Simulation summary

| compound | symmetry | system | method | remark | result |
|---|---|---|---|---|---|
| SnBiSbTe4 | - | neutral Te-on-Sb antisite in a sheet, 28-atom cell | DFT-r2SCAN | - | out-of-plane distance between the outermost atoms 11.29 Å; average nearest-neighbor outward relaxation at the defect site 0.139 Å; largest displacement of a host atom 0.468 Å |
| AsLaNiRhSn(101) surface | P4/nmm, tetragonal | thickness t = 11.9 Å | optPBE-vdW | - | density of electronic states g(E) within roughly 0.2 eV on either side of the Fermi level 0.672 states/eV per atom |
| AlLa2Pt | R3m, rhombohedral | Ga_Al center, 1-in-8 replacement | rev-vdW-DF2 | - | density of electronic states g(E) within roughly 0.4 eV on either side of the Fermi level 0.752 states/eV per atom |
| MoNb4(100) surface | I4/m, tetragonal | thickness t = 10.9 Å | MACE-MPA-0 (machine-learned potential) | - | surface formation energy 2.50 J m⁻² |
| AgHfZr(100) surface | P4/nmm, tetragonal | thickness t = 7.7 Å | DFT (LDA) | - | electron work function 3.34 eV |
| Al3CoSc4 | P4/mmm, tetragonal | Ir_Co center, 1-in-4 replacement | DFT-r2SCAN | - | density of electronic states g(E) within roughly 0.4 eV on either side of the Fermi level 0.396 states/eV per atom; spin polarisation of the electronic states near the Fermi level 16.64 %; total spin magnetic moment of the cell 2.539 μ_B; maximum local spin moment 1.536 μ_B |
| La2PPd6 | R-3m, rhombohedral | - | DFT-PBEsol | - | ΔEf -0.86 eV atom⁻¹ |
| Ca2Ga4Pd3Pt | P-4m2, tetragonal | neutral Ca_Pd center (5-fold site), 30-atom supercell, referenced to the pure elements | PET-MAD-S 1.6 (machine-learned potential) | doubtful: it relaxed to a cell whose proportions differ from the given one's by over 8% | E_f 2.29 eV |
| Cd8Se5Te3 | Pm, monoclinic | - | DFT-r2SCAN | - | cell length a 7.266 Å; unit cell dimension b 4.453 Å; length of lattice vector c 15.40 Å |
| AgAu3Sr2 | Cm, monoclinic | neutral V_Ag center, 24-atom supercell, referenced to the pure elements | DFT-PBEsol | - | E_f 0.64 eV |
| Al2AsB3P4(11-20) surface | R3m, rhombohedral | thickness t = 6.9 Å | DFT-r2SCAN | - | surface formation energy 0.89 J m⁻² |
| Sc3Sn2Zn4 | P-62m, hexagonal | - | DFT-PBEsol | - | K0 87 GPa |
| AsSc3Te3 | P21/m, monoclinic | Sb_As center, 1-in-4 replacement | DFT-r2SCAN | - | cell length a 8.241 Å; unit cell dimension b 4.070 Å; length of lattice vector c 11.52 Å; mean dopant-site bond length (CN = 6) 2.897 Å; per-atom volume change ΔV/V0 1.946 % |
| CdO | P63mc, hexagonal | neutral V_Cd center (site 1 of 2), 32-atom host supercell | HSE03 | doubtful | total spin magnetic moment of the cell 2 μ_B |
| ClSbSe | R-3m, rhombohedral | 2D sheet, 2-layer slab | r2SCAN+D3(BJ) | - | hole eff. mass (directional harmonic avg.) 1.021 m0 |
| ZnSnSb2 | I-42d | - | WC | - | mean atomic volume 31.9 Å³ per atom |